{"compound": "Hf4CoRh3", "space_group": "I4/mmm", "method": "r2SCAN", "mean Bader basin volume (Hf) [Å³]": 13.5, "mean Bader basin volume (Co) [Å³]": 16.6, "mean Bader basin volume (Rh) [Å³]": 21.7}
{"compound": "FeRh2Cu", "space_group": "Fm-3m", "method": "r2SCAN", "remark": "metallic, and in good metals electrons carry most of the heat", "bulk over shear modulus": 2.85, "longitudinal sound speed [km/s]": 5.47, "transverse sound speed [km/s]": 2.67, "mean sound speed [km/s]": 3.00, "Debye temperature [K]": 380, "minimum lattice thermal conductivity [W/(m K)]": 1.1}
{"compound": "VSe", "space_group": "P63/mmc", "method": "r2SCAN shifted to the HSE06 gap", "refractive index at long wavelengths": 2.87, "electronic permittivity": 8.25, "refractive index at 589 nm": 3.13, "birefringence at long wavelengths": 0.174, "birefringence at 589 nm": 0.246, "Abbe number": 8.1}
{"compound": "SrPdSn", "space_group": "C2/m", "method": "r2SCAN", "resistivity times mean free path along worst axis [×10⁻¹⁶ Ω m²]": 40.5}
{"compound": "HfZrSi", "space_group": "Fmmm", "method": "r2SCAN", "mean Bader charge (Hf) [e]": 0.72, "mean Bader charge (Zr) [e]": 0.95, "mean Bader charge (Si) [e]": -1.66}
{"compound": "Sr3In2(SeO3)6", "space_group": "R-3c", "method": "r2SCAN", "distance to the next valence band [eV]": 0.00}
{"compound": "Rb2Hg7", "space_group": "P-3m1", "method": "r2SCAN", "formation energy [eV per atom]": -0.25}
{"compound": "RbCaFe2I8", "space_group": "P1", "method": "r2SCAN+U+rVV10", "mean Bader basin volume (Rb) [Å³]": 34.9, "mean Bader basin volume (Ca) [Å³]": 14.6, "mean Bader basin volume (Fe) [Å³]": 15.1, "mean Bader basin volume (I) [Å³]": 51.4}
{"compound": "Mg2Pd3Au2", "space_group": "C2/m", "method": "r2SCAN", "mean Bader basin volume (Mg) [Å³]": 5.5, "mean Bader basin volume (Pd) [Å³]": 18.7, "mean Bader basin volume (Au) [Å³]": 22.7}
{"compound": "ZrTeS", "space_group": "P63mc", "method": "r2SCAN+rVV10", "reflectance (450 nm) [%]": 26, "reflectance (550 nm) [%]": 36, "reflectance (633 nm) [%]": 50, "reflectance (650 nm) [%]": 52}
{"compound": "EuFe2B6", "space_group": "Immm", "method": "r2SCAN", "plasma frequency [eV]": 1.94, "rms Fermi velocity [×10⁵ m/s]": 2.38, "resistivity times mean free path [×10⁻¹⁶ Ω m²]": 34.1, "lowest plasma frequency [eV]": 1.75, "highest plasma frequency [eV]": 2.07, "resistivity times mean free path along best axis [×10⁻¹⁶ Ω m²]": 32.3}
{"compound": "NaLi2BiBr6", "space_group": "R3", "method": "HSE06", "calculated least direct gap [eV]": 4.37, "calculated band gap with spin-orbit coupling [eV]": 3.10, "calculated least direct gap with spin-orbit coupling [eV]": 3.12}